First-principles data

We ran r²SCAN on monoclinic Cd2 Pb1 Se4 Zn1 in Cm, #8 and found that its CBM effective mass is 0.23 m_e. When C34H16 in P21/c (-2.25% biaxial strain in the (001) plane) is calculated with r2SCAN+rVV10, the CBM effective mass is 1.12 m_e. When orthorhombic Ga2 In2 N5 Y1 in Immm, #71 is calculated with PBEsol, the CBM effective mass is 0.11 m_e. We ran LDA on CSe2 in Pbcn (at 6 GPa) and found that its CBM effective mass is 0.52 m_e. When monoclinic S1 Se1 Te2 Zn4 in Cm, #8 is calculated with SG4, the CBM effective mass is 0.12 m_e. We ran PBEsol on tetragonal Mn2 Se4 Si1 in I-42m, #121 and found that its CBM effective mass is 1.13 m_e. When tetragonal Cd1 Hg1 Se8 Si2 Tl4 in P-42m, #111 (using the Tl4CdHgSi2Te8 cell parameters) is calculated with PBEsol, the CBM effective mass is 0.42 m_e. When monoclinic Cu7 Li1 O4 in C2/m, #12 is calculated with rSCAN, the CBM effective mass is 1.67 m_e. When monoclinic Cd4 Se2 Te3 Zn1 in Cm, #8 (using the ZnHg4Se2Te3 cell parameters) is calculated with PBEsol (remark: doubtful: the gap is so narrow that the bands may be inverted), the CBM effective mass is 0.05 m_e. We ran HSE06 on Ti4IrRh3As4 in P-43m and found that its CBM effective mass is 0.61 m_e. When rhombohedral Cd2 Hg1 Se5 Zn2 in R3m, #160 is calculated with AK13, the CBM effective mass is 0.17 m_e. We ran r2SCAN+D3(BJ) on triclinic C10H20MgO12 in P-1, #2 (1.5 GPa) and found that its CBM effective mass is 1.98 m_e.